DFT results

1. amorphous indium gallium oxide with an atomic In:Ga ratio of 1:2, In atom (neighbours O at 2.03, 2.14, 2.16, 2.16, 2.20 and 2.34 Å; nearest metal Ga at 2.99 Å; 3.33 Å from the defect) at interstitial H (charge +1; as a hydroxyl; nearest metals Ga at 2.6 Å, Ga at 2.6 Å, Ga at 2.7 Å, Ga at 3.1 Å and In at 3.3 Å): r2SCAN ΔSCF (remark: not checked against measurements; a learned potential made the glass; includes a lasting rearrangement of the glass; without the cell's charged background, about 0.2 eV higher per unit of positive charge) core-electron binding energy shift ΔCEBE of In 3d from the In mean in the defect-free film -0.22 eV
2. aqueous [Pt(C2H4NO2)(OH)(H2O)], square planar, singlet, ligand bound by 1 amine N and 1 carboxyl O; ligand, in any protonation state: glycinate: B3LYP-D4/C-PCM with no outer waters maximum harmonic frequency ω_max 3780 1/cm
3. reaction NiCp(NO)* + H* → Ni(NO)* + CpH* on Ni/Si-terminated NiSi(010) (axes b < a < c): harmonic transition-state theory on optB88-vdW//rev-vdW-DF2 (remark: the same calculation in rev-vdW-DF2 missed its lab check on barriers; the path may rise further; only an estimate, as no saddle converged) 200 °C forward rate constant per site at unit coverages, log10(k/s⁻¹) -1.8, 300 °C forward rate constant per site at unit coverages, log10(k/s⁻¹) 0.8, 400 °C forward rate constant per site at unit coverages, log10(k/s⁻¹) 2.6, log10 of the reverse rate constant in s⁻¹ at 300 °C, per site at unit coverages -0.3
4. amorphous indium gallium zinc oxide with an atomic ratio of In:Ga:Zn = 3:2:1, Ga atom (bonded to 4 O; 3.47 Å from the defect) at an O vacancy (charge 0; the missing O was bonded to 3 In; nearest metals In at 1.7 Å, In at 2.0 Å, In at 2.3 Å, Ga at 3.0 Å and Ga at 3.5 Å): LAK on r2SCAN geometries (remark: such values missed their lab check; a learned potential made the glass) gallium-71 quadrupolar coupling C_Q 21.2 MHz